DFT results

At the rev-vdW-DF2 level, NbReS2Se2 (Cm) shows a formation energy per atom of -0.86 eV atom⁻¹.
According to PBEsol, V6FeNi (Pm-3, no. 200) has a formation energy per atom of -0.20 eV atom⁻¹.
At the rVV10 level, 1T-WTe2 (P-3m1, no. 164) shows a formation energy per atom of 0.22 eV atom⁻¹. Experiment gives WTe2 (Pmn21) a formation enthalpy of -38 kJ/mol (single crystal, 298.15 K, fluorine combustion calorimetry).
According to PET-OMat-S (machine-learned potential), Na9Pb4 (Cmcm, no. 63) has a formation energy per atom of -0.16 eV atom⁻¹. As measured, Na9Pb4 (P63/mmc) has a formation enthalpy of -272 kJ/mol, or -0.217 eV/atom (298 K).
According to PBE, Sr8Rh2Co3 (P4mm, no. 99) has a formation energy per atom of 0.31 eV atom⁻¹.
At the SevenNet-0 (machine-learned potential) level, PdNiSi2 (Pmn21, no. 31) (remark: doubtful: it relaxed to a cell whose proportions differ from the given one's by over 8%) shows a formation energy per atom of -0.50 eV atom⁻¹.
At the PBE level, WRuSi (P-62m, no. 189) shows a formation energy per atom of -0.23 eV atom⁻¹.
At the PET-OMat-S (machine-learned potential) level, Hf2TiMoN4 (P4mm, no. 99) shows a formation energy per atom of -1.40 eV atom⁻¹.
At the LDA level, ordered Ga0.5Al0.25In0.25As0.25P0.75 (Cm, no. 8) shows a formation energy per atom of -0.37 eV atom⁻¹.
According to PET-MAD-S 1.6 (machine-learned potential), Si2CGe (Cm, no. 8) has a formation energy per atom of 0.18 eV atom⁻¹.
According to PET-MAD-S 1.6 (machine-learned potential), ThVB4 (Cmmm, no. 65) has a formation energy per atom of -0.72 eV atom⁻¹.
At the PET-MAD-S 1.6 (machine-learned potential) level, MgSiPAs (R3m, no. 160) shows a formation energy per atom of -0.23 eV atom⁻¹.
According to SCAN, In3AlAs4 (R3m) (remark: doubtful: it includes the strain energy of another functional's geometry) has a formation energy per atom of -0.37 eV atom⁻¹.
According to MACE-MPA-0 (machine-learned potential), Ti2CoAl (P4/mmm, no. 123) has a formation energy per atom of -0.30 eV atom⁻¹.
According to LDA, HfZr2CN2 (C2, no. 5) (C2 chemical order, 56% hetero-pairs) (remark: doubtful: it includes the strain energy of another functional's geometry) has a formation energy per atom of -1.99 eV atom⁻¹.
At the PBEsol level, SnPbSi2O8 (Imm2, no. 44) shows a formation energy per atom of -1.91 eV atom⁻¹.
According to r2SCAN, TiV2NbO8 (Pm, no. 6) (remark: doubtful: it includes the strain energy of another functional's geometry) has a formation energy per atom of -2.75 eV atom⁻¹.
According to PBEsol, TaWC2 (C2/m, no. 12) has a formation energy per atom of -0.24 eV atom⁻¹.
At the PBEsol level, La3FeAl2O9 (P4/mmm, no. 123) shows a formation energy per atom of -3.12 eV atom⁻¹.
According to PBEsol, ordered W0.25Mo0.75 (Cmmm, no. 65) has a formation energy per atom of 0.00 eV atom⁻¹.
At the SevenNet-0 (machine-learned potential) level, NbZr2SiO8 (I-4, no. 82) shows a formation energy per atom of -2.94 eV atom⁻¹.
According to SevenNet-0 (machine-learned potential), Eu3GaO (Pm-3m, no. 221) has a formation energy per atom of -1.37 eV atom⁻¹.
According to PBE, Ti2MnCo (P4/mmm, no. 123) has a formation energy per atom of -0.41 eV atom⁻¹.
According to PBE+D3(BJ), ZrReS4 (P-6m2, no. 187) has a formation energy per atom of -0.89 eV atom⁻¹.
According to rev-vdW-DF2, MgPbS2 (P-6m2, no. 187) has a formation energy per atom of -0.82 eV atom⁻¹.
According to PBEsol, Si3GeAs4SeO (P1, no. 1) has a formation energy per atom of -0.31 eV atom⁻¹.
At the PBE level, ordered Sn0.125Si0.875 (R3, no. 146) shows a formation energy per atom of 0.20 eV atom⁻¹.
According to PW91, AuNiCu4Ga4 (P4mm, no. 99) has a formation energy per atom of -0.01 eV atom⁻¹.
According to SevenNet-0 (machine-learned potential), YAuH2O4 (Pm, no. 6) has a formation energy per atom of -1.43 eV atom⁻¹.
At the r2SCAN+rVV10 level, Ga2NAs (P3m1, no. 156) (remark: doubtful: it includes the strain energy of another functional's geometry) shows a formation energy per atom of -0.22 eV atom⁻¹.
At the PBE+D3(BJ) level, MoSeTe (P-6m2, no. 187) shows a formation energy per atom of -0.46 eV atom⁻¹.
At the PBEsol level, ordered AlP0.5As0.25Sb0.25 (Pmm2, no. 25) shows a formation energy per atom of -0.38 eV atom⁻¹.